Computed values

Mg₂Ir₆B [Fm3̄m] by r2SCAN meta-GGA -> total magnetic moment per atom 0.0 μB per atom
In₂SnSe [I4̄2d], (110)-oriented surface by r2SCAN+rVV10 -> surface energy γ 0.5 J/m²